Calculated properties

crystal  symmetry  case  theory  result
MnFeNiGa  F-43m, #216  Cd-for-Ga substitution (Cd_Ga), 1 in every 8 substituted  r²SCAN  density of states within about 0.4 eV of the Fermi level 0.673 states/eV per atom; spin polarisation near the Fermi level -11.32 %; net spin moment of the cell 42.2 μB; largest spin moment on one atom 3.534 μB
NbMnRuGa  F-43m, #216  -  r²SCAN  density of states within about 0.4 eV of the Fermi level 0.672 states/eV per atom; spin polarisation near the Fermi level -90.00 %; largest spin moment on one atom 1.313 μB
Y2FeCo3Si4  P-4m2, #115  -  HSE06  density of states within about 0.4 eV of the Fermi level 0.269 states/eV per atom
Ti6Ga2P  P-62m, #189  -  vdW-DF3-opt2  density of states within about 0.4 eV of the Fermi level 0.976 states/eV per atom
TaIr  Pmma  (001) surface, 14.4 Å film  vdW-DF-cx  density of states within about 0.4 eV of the Fermi level 0.828 states/eV per atom
LuScNiGa  I4/mmm  -  vdW-DF  density of states within about 0.4 eV of the Fermi level 0.612 states/eV per atom
TaNbMo5P7  P3m1, #156  neutral Mo vacancy (V_Mo) (site 2 of 5), 42-site supercell  r2SCAN-L  density of states within about 0.4 eV of the Fermi level 0.427 states/eV per atom
Ti4N  Pm-3m, #221  F-for-N substitution (F_N), F doping level: 25%  GGA-PBEsol  density of states within about 0.4 eV of the Fermi level 0.920 states/eV per atom
SrAuSi  P-3m1, #164  Ba-for-Sr substitution (Ba_Sr), 1 in every 18 substituted  r²SCAN  density of states within about 0.4 eV of the Fermi level 0.599 states/eV per atom
Ti2InN MAX phase  -  Hf-for-Ti substitution (Hf_Ti), 1 in every 16 substituted  MS-B86bl  density of states within about 0.4 eV of the Fermi level 0.498 states/eV per atom
Ta7VC8  P-1, #2  B-for-C substitution (B_C) (site 4 of 4), 1 in every 16 substituted  r2SCAN+SOC  density of states within about 0.4 eV of the Fermi level 0.335 states/eV per atom
Y2ScRh3  P4/mmm, #123  Mg-for-Sc substitution (Mg_Sc), 1 in every 4 substituted  BEEF-vdW  density of states within about 0.4 eV of the Fermi level 0.464 states/eV per atom